DFT results

Compound, Space group, System, Theory, Remark, Result
Ba8Sc2Cr4Hf5Ge2V2O20, P4/mmm, -, r2SCAN, the magnetic order is undecided, site magnetic moment (max.) 2.52 Bohr magnetons; net magnetization 0.11 T; magnitude of the spin polarisation of the Fermi-level density of states 26 %
FeInIrS5, P2/m, -, HSE06+D3, -, V/N 19 A^3/atom
Li3Be2(PO4)F4, R3, start: r²SCAN, G0W0@r2SCAN, -, minimum direct band gap Eg (G0W0 on r2SCAN) 10.51 eV; minimum direct gap minus fundamental gap from G0W0 on top of r2SCAN 0.00 eV
YZr4O9, P1, -, r2SCAN, -, bulk modulus K 191 GPa